Q: What does optB86b-vdW give for rhombohedral Sb3Se4 in R-3m?
A: The near-Fermi-level density of states (DOS, window half-width ≈ 0.2 eV) is 0.421 states/eV per atom.

Task: estimate the vdW-DF3-opt2 result for the monoclinic Bi2CaO4 (001) surface in C2/m (6.1 Å thick film).
Answer: EA 3.56 eV

Task: estimate the rev-vdW-DF2 result for Os2O2BrCl3 in C2.
Answer: alloy formation enthalpy from the Immm parent compounds OsOCl2 and OsOBr2 2.210 meV/atom

Task: estimate the HSE06 result for the Zn_In defect (site 2 of 3) in monoclinic GaIn5N6 in P2 (1 in every 10 substituted) (remark: doubtful).
Answer: net μ_spin per cell 0.250 μB and largest local spin magnetic moment μ_spin 0.042 μB

Q: What does HSEsol give for Ta2WAl in P4/mmm?
A: The average volume per atom is 16.5 Å³ per atom.

Q: What does PBEsol give for the (110) surface of Y4IrAg3 in P4/mmm (7.4 Å film)?
A: The near-Fermi-level density of states (DOS, window half-width ≈ 0.2 eV) is 0.817 states/eV per atom.

Task: estimate the HSE06+D3(BJ) result for an atomically thin sheet of monoclinic HfSSe in C2/m (5-layer slab).
Answer: effective mass of electrons 0.37 m₀

Q: What does HSE06 give for the tetragonal Al2CuNiRu (100) surface in I4mm (4.4 Å thick film)?
A: The work function is 3.97 eV.

Q: What does r2SCAN give for the neutral Vac_Ga defect in orthorhombic GaGe3Ti2 in Amm2 (54 atoms per supercell)?
A: The average outward displacement of the defect's nearest neighbors is -0.062 Å and the largest displacement magnitude among host-lattice atoms is 0.154 Å.

Task: estimate the r2SCAN result for tetragonal C3Nb2Ta in P4/nmm.
Answer: lattice parameter a 3.164 Å, lattice constant c 13.44 Å, ρ 9.945 g/cm^3, nearest-neighbor distance averaged over all atoms 2.217 Å and separation of the closest pair of atoms 2.188 Å

Task: estimate the PET-OMat-S (machine-learned potential) result for orthorhombic NiPt3Rh3 in Cmcm.
Answer: incompressibility 234 GPa

Task: estimate the r2SCAN+D3(BJ) result for an atomically thin sheet of rhombohedral Sc2Se3 in R-3m (thickness 1 layer).
Answer: computed band gap 1.79 eV
In experiments on bulk Sc2Se3 (Fddd), the band gap is 2.13 eV.

Task: estimate the r2SCAN result for monoclinic Co2Ir3Rh3Zr8 in Cm.
Answer: ρ 10.15 g/cm^3, nearest-neighbor distance averaged over all atoms 2.607 Å, lattice parameter a 10.56 Å, lattice parameter b 8.814 Å, lattice constant c 7.996 Å and lattice angle β of the conventional cell 130.4 degrees

Task: estimate the PBEsol result for orthorhombic Mn2NiPt6 in Fmmm (remark: not the ground state).
Answer: average volume per atom 14.0 Å³ per atom

Q: What does r2SCAN give for the neutral Vac_In defect (next to 3 S and 3 Te) in trigonal GeIn2STe2 in P3m1 (24 atoms per supercell)?
A: The average outward displacement of the defect's nearest neighbors is 0.192 Å and the largest displacement magnitude among host-lattice atoms is 0.600 Å.

Q: What does r2SCAN+rVV10 give for Co substituting for Cu in Cu2ZnSiS3Se in Cm (1 in 8)?
A: The net μ_spin per cell is 2 μB and the largest local spin magnetic moment μ_spin is 1.750 μB.

Task: estimate the PBEsol result for the orthorhombic MoW (010) surface in Amm2 (8.9 Å thick film).
Answer: work function 4.85 eV

Q: What does r2SCAN give for trigonal NbSi2 in P3_112?
A: The near-Fermi-level density of states (DOS, window half-width ≈ 0.4 eV) is 0.301 states/eV per atom.

Q: What does optPBE-vdW give for a neutral Ga-on-Sn antisite in Y3NiGa3Sn2 in P31m (27-atom cell, from the pure elements) (remark: doubtful: it includes the strain energy of another functional's geometry)?
A: The defect formation energy is -0.21 eV.

Task: estimate the PBEsol result for the neutral Vac_Ni defect in tetragonal CaCuNiSi2 in I-4m2 (25 atoms per supercell, pure elements as reference).
Answer: defect formation energy 1.80 eV

Q: What does HSE06 give for the Hg_Zn defect (site 3 of 5) in monoclinic Cd3S5Se3Zn5 in Pm (1 in every 10 substituted)?
A: The computed widest gap in the density of states around EF is 1.942 eV and the computed energy gap between occupied and unoccupied states is 1.942 eV.

Task: estimate the r2SCAN result for the Hg_Zn defect (next to 8 Hf, 1 Pt and 5 Zn) in tetragonal Hf5PtZn4 in P4/mmm (1 in every 16 substituted).
Answer: near-Fermi-level density of states (DOS, window half-width ≈ 0.4 eV) 0.538 states/eV per atom

Task: estimate the PBEsol+DMFT result for orthorhombic LaNNi2Sb in Cmcm.
Answer: largest long-lived d-shell local moment in the paramagnetic state 0.096 μB, maximum instantaneous local moment of a d shell 1.036 μB and quasiparticle mass renormalization 1.392

Task: estimate the r2SCAN+rVV10 result for Cr substituting for Cu in La2CuO4 in Cmce (1 in 4).
Answer: near-Fermi-level density of states (DOS, window half-width ≈ 0.4 eV) 0.073 states/eV per atom, near-EF spin polarization 5.11 %, net μ_spin per cell 3.001 μB and largest local spin magnetic moment μ_spin 2.459 μB

Task: estimate the rev-vdW-DF2 result for tetragonal CuNbPd6 in P4/mmm.
Answer: near-Fermi-level density of states (DOS, window half-width ≈ 0.4 eV) 0.759 states/eV per atom

Q: What does PBEsol give for the monoclinic Al2Fe8Si (100) surface in C2/m (15.0 Å thick film)?
A: The nearest-neighbor distance averaged over all atoms is 2.384 Å, the distance between the top and bottom atomic planes of the slab is 14.75 Å and the separation of the closest pair of atoms is 2.355 Å.

Q: What does BLYP give for the (001) surface of RhGa4 in P-421c (9.7 Å film)?
A: The computed band gap is 0.00 eV.

Q: What does PBEsol give for monoclinic Hg8S3SeTe4 in C2?
A: The average volume per atom is 30.2 Å³ per atom.

Q: What does PBEsol+DMFT give for rhombohedral BiCrF6 in R-3?
A: The largest long-lived d-shell local moment in the paramagnetic state is 2.943 μB and the maximum instantaneous local moment of a d shell is 3.026 μB.

Q: What does HSEsol give for Hf2CuGe in P21/m?
A: The near-Fermi-level density of states (DOS, window half-width ≈ 0.2 eV) is 0.580 states/eV per atom.

Q: What does r2SCAN give for CsLiTiF6 in P312?
A: The harmonic mean of the directional hole effective masses is 2.339 m₀.

Q: What does r2SCAN+SOC give for hexagonal Cr3Hf2Si in P6_3/mmc?
A: The near-Fermi-level density of states (DOS, window half-width ≈ 0.4 eV) is 0.865 states/eV per atom.